Formula, Space group, System, expt., Functional, Remark, E_vac − E_CBM [eV]
Ag3PdF7, Cm, "(110)-oriented surface, F termination above Ag, F and F, from the bulk band edges", -, r2SCAN, -, 5.8
Ba2LaTaO6, C2/m, "(111)-oriented surface, O termination above O and O, from the bulk band edges", -, r2SCAN, -, 1.5
LiAlCl4, P21/c, "(100)-oriented surface, Cl termination above Li, from the bulk band edges", -, r2SCAN, -, 1.9
La2TiVO6, P21/c, "(10-1)-oriented surface, O termination above O and O, from the bulk band edges", -, HSE06, -, 1.9
Sr2Fe2OSe2F2, I4/mmm, "(001)-oriented surface, a half-occupied layer of Se termination above Fe2O, from the bulk band edges", -, r2SCAN, -, 4.9
NiInGaF6, P312, "(11-20)-oriented surface, F termination above F and F, from the bulk band edges", -, HSE06, -, 2.7
SmCoO3 perovskite, -, "(010)-oriented surface, a half-occupied layer of Co termination above O, from the bulk band edges", -, HSE06, 4f levels left out, 4.0
AgP15, P-1, "(001)-oriented surface, P termination above 2 P, 2 P, P and P, from the bulk band edges", -, r2SCAN+rVV10, -, 4.1
K6Na3AlSb4, P63/mmc, "(0001) surface, ending in half a plane of Sb over 3 K, from the bulk band edges", -, HSE06, -, 1.5
Tl3B3S10, P-1, "(101) surface, ending in Tl over 2 Tl, from the bulk band edges", -, r2SCAN, -, 3.0
CaCo(CO3)2, R-3, "(0001)-oriented surface, a half-occupied layer of Co termination above CO3, from the bulk band edges", -, HSE06, -, 2.3
CuC2N3, Cmcm, "(010) surface, ending in N over 2 C, from the bulk band edges", -, HSE06, -, 3.4
ordered Ga1.75Al0.25O3, P-1, "(001)-oriented surface, O termination above 2 Ga, O and 2 O, from the bulk band edges", -, r2SCAN, -, 4.2
BaTa2O3(PO4)2, R-3m, "(0001)-oriented surface, a half-occupied layer of Ba termination above O, from the bulk band edges", -, HSE06, -, 1.7
ThGeO4, I41/amd, "(110) surface, ending in 2 O over ThGe, from the bulk band edges", -, HSE06, -, 2.7
Ba2LaAlTe5, Cmc21, "(010) surface, ending in LaTe over Te, from the bulk band edges", -, r2SCAN+rVV10, -, 3.7
Sr2GaAsSe5, Cmc21, "(010)-oriented surface, a half-occupied layer of Se termination above Se, from the bulk band edges", -, r2SCAN+rVV10, -, 4.5
Sr2Ca2P2O, I4/mmm, "(101)-oriented surface, a half-occupied layer of CaO termination above Sr, from the bulk band edges", -, HSE06, -, 0.9
YTaO4, P21/c, "(001)-oriented surface, O termination above O and YTa, from the bulk band edges", -, r2SCAN, -, 3.4
Ba2ZnF6, I4/mmm, "(116)-oriented surface, F termination above a half-occupied layer of F and Ba, from the bulk band edges", -, HSE06, -, 1.1
CrSnO4, P21/c, "(001)-oriented surface, O termination above O and CrSn, from the bulk band edges", -, HSE06, -, 6.3
stannite Cu2CdGeTe4, -, "(110)-oriented surface, Te termination above 2 Cu, from the bulk band edges", -, HSE06, -, 4.9
In4Sn3O12, P1, "(20-1)-oriented surface, O termination above O and O, from the bulk band edges", -, HSE06, -, 5.2
In2GaAs3, I-4m2, "(001)-oriented surface, a half-occupied layer of Ga termination above As, from the bulk band edges", -, HSE06, -, 4.5
NaCdSb, Pnma, "(100)-oriented surface, Na termination above Cd, from the bulk band edges", -, HSE06, -, 2.4
high-pressure delta-V2O5, -, "(001)-oriented surface, O termination above O, from the bulk band edges", V2O5 (Pmmn): electron affinity = 6.46 eV, HSE06, -, 5.9
C8H6Br2CdN4, Cmcm, "(011) surface, ending in 2 H over 4 H, from the bulk band edges", -, HSE06, -, 4.1
Mg(NO3)2·2H2O, P21/c, "(100)-oriented surface, O termination above H, from the bulk band edges", -, r2SCAN+rVV10, -, 3.4
Bi3SbSe3, P21/m, "(10-1) surface, ending in Bi over Sb, from the bulk band edges", -, HSE06, -, 4.3
AgCoPtO4, Imma, "(001)-oriented surface, a half-occupied layer of Ag termination above 2 O, from the bulk band edges", -, r2SCAN+U, -, 4.3
BaBAsS4, Pnma, "(101) surface, ending in S over 2 S, from the bulk band edges", -, r2SCAN+rVV10, -, 3.4
ordered ZnSn0.5Ge0.5N2, I-4, "(101)-oriented surface, a half-occupied layer of Zn termination above N and Zn, from the bulk band edges", -, HSE06, -, 4.4